At the r2SCAN+rVV10 level, the reaction O-HfBr3* + H2O + H2O → O-HfBr2(OH)* + HBr + H2O (co-reactant's ligand exchange; following O-H* + HfBr4 → O-HfBr3* + HBr; the grafted Hf is bonded to one O and one OH of the surface) on low-cristobalite SiO2(101) with 4.9 single silanol groups per square nanometre (surface supercell of 1.63 nm²) (remark: not checked against measurements) shows an E_coads of both molecules before reaction, negative = bound of -1.89 eV and a ΔE_rxn from the separated reactants to the separated products of 0.21 eV.
At the ωB97M-V//r2SCAN+rVV10 with a CCSD(T) cluster correction level, the etch step (*Si)2SiF2 + HF(g) + NH3(g) → (*Si)SiF3 + *SiH + NH3(g) (HF breaking the Si-Si back bond, with NH3 as the proton's relay; once the site has reacted with 1 HF) on Si(100)-(2×1) surface with every surface dimer terminated by one H per atom (cell area 1.18 nm²) (remark: not checked against measurements) shows a total adsorption energy of both molecules before reaction, negative if bound of -0.87 eV, a ΔE_rxn (separated reactants → separated products) of -1.27 eV, a reaction energy before product desorption, relative to the separated reactants of -1.51 eV and a desorption energy of the product molecule of 0.24 eV.
At the r2SCAN+rVV10 level, the etch step (*N)2(*NH)SiF + HF(g) + H2O(g) → (*N)(*NH)SiF2 + *NH + H2O(g) (HF breaking the Si-N back bond (to *N), with H2O as the proton's relay) on β-Si3N4(0001) passivated by 6.0 OH and 6.0 NH per nm² (cell area 1.50 nm²) (remark: not checked against measurements; the surface is metastable, as it has a lower form) shows a total adsorption energy of both molecules before reaction, negative if bound of -1.20 eV, a ΔE_rxn (separated reactants → separated products) of -0.14 eV, a reaction energy from the separated reactants to the separated products, at the best site found of -0.30 eV and a reaction energy before product desorption, relative to the separated reactants of -0.68 eV.
At the ωB97M-V//r2SCAN+rVV10 level, the etch step (*Ge)2(*SiH)GeF + HF(g) + H2O(g) → (*Ge)2GeF2 + *SiH2 + H2O(g) (HF breaking the Ge-Si dimer bond, with H2O as the proton's relay) on Si0.5Ge0.5(100)-(2×1), with one H on each dimer atom (1.22 nm² cell) (remark: not checked against measurements; one random arrangement of the alloy) shows a total adsorption energy of both molecules before reaction, negative if bound of -0.92 eV, a ΔE_rxn (separated reactants → separated products) of -0.85 eV, a reaction energy before product desorption, relative to the separated reactants of -1.17 eV and a desorption energy of the product molecule of 0.32 eV.
According to RPBE//r2SCAN+rVV10, the etch step (*Ge)2(*GeH)GeH + H2O(g) + H2O(g) → (*Ge)(*GeH)GeH(OH) + *GeH + H2O(g) (H2O breaking the Ge-Ge back bond, with a second H2O as the proton's relay) on (100) germanium with a 2×1 dimer reconstruction and every dimer atom singly H-terminated (in-plane cell area of 1.28 nm²) (remark: not checked against measurements) has a total adsorption energy of the two co-adsorbed reactants (negative for exothermic adsorption) of 0.09 eV, a ΔE (separated reactants → separated products) of 1.06 eV, an energy of the adsorbed products relative to the separated reactants of 1.10 eV and a desorption energy E_des of the volatile product of -0.03 eV.